First-principles data

We ran HSE06 on r²SCAN geometries on an O atom (bonded to 4 In at 2.16 to 2.29 Å) in amorphous ternary oxide containing indium and zinc in a mole ratio of 5 to 1 (sample 2, generated by quenching, no defect introduced) (remark: such values missed their lab check; a learned potential made the glass; the sign means little, as η is near 1) and found that its quadrupole coupling C_Q of ¹⁷O is 1.59 MHz.